Computed values

initially bare amorphous InGaZnO4, after adsorbing 7.7 HCl per nm², removal of one surface atom as ZnCl2(g), 1.16 nm² cell / r²SCAN+rVV10 (remark: not checked against measurements; a rebuilt layer, which a real surface needn't reach; an upper bound; one patch of a glass that a learned potential made) / removal energy at the easiest site found, with any ligands taken from the surface 2.25 eV
Cu(111) + 13.7 I/nm² (adsorbed on the bare surface), removal of one surface atom as CuI(g), 0.66 nm² cell / rev-vdW-DF2//r²SCAN+rVV10 (remark: not checked against measurements; a rebuilt layer, which a real surface needn't reach; an upper bound; r2SCAN+rVV10's magnetism here may be an artefact) / removal energy at the easiest site found, with any ligands taken from the surface 3.02 eV
Ag(111) + 4.6 Cl/nm² (adsorbed on the bare surface), removal of one surface atom as AgCl(g), 0.86 nm² cell / rev-vdW-DF2//r²SCAN+rVV10 (remark: not checked against measurements; an upper bound) / removal energy at the easiest site found, with any ligands taken from the surface 3.13 eV
Ru(0001) + 11.9 N/nm² (adsorbed on the bare surface), removal of one surface atom as Ru(g), 0.76 nm² cell / rev-vdW-DF2//r²SCAN+rVV10 (remark: not checked against measurements; a rebuilt layer, which a real surface needn't reach; an upper bound) / removal energy at the easiest site found, with any ligands taken from the surface 8.51 eV
Si(111), each top Si atom capped by one H, after adsorption of 10.4 H nm⁻², removal of one surface atom as SiH2(g), 1.15 nm² cell / HSE06//r²SCAN+rVV10 (remark: not checked against measurements; a rebuilt layer, which a real surface needn't reach; an upper bound) / removal energy at the easiest site found, with any ligands taken from the surface 4.79 eV
bare HfO2(001) (monoclinic, rearranged, 11.4 HF adsorbed per nm²), removal of one surface atom as H2O(g), 1.05 nm² cell / HSE06//r²SCAN+rVV10 (remark: not checked against measurements; a rebuilt layer, which a real surface needn't reach; an upper bound) / removal energy at the easiest site found, with any ligands taken from the surface 0.57 eV
Br-substituted β-Ga2O3(010) (rearranged, initially clean, 2.9 O replaced per nm², 2 Br per replaced O), removal of one surface atom as GaBr3(g), 1.37 nm² cell / rev-vdW-DF2//r²SCAN+rVV10 (remark: not checked against measurements; a rebuilt layer, which a real surface needn't reach; an upper bound) / removal energy at the easiest site found, with any ligands taken from the surface 3.28 eV
initially bare m-ZrO2(-111) at an oxygen replacement density of 3.0 nm⁻², with 2 Br taking the place of each O, removal of one surface atom as ZrBr4(g), 1.33 nm² cell / r²SCAN+rVV10 (remark: not checked against measurements; an upper bound) / removal energy at the easiest site found, with any ligands taken from the surface 5.92 eV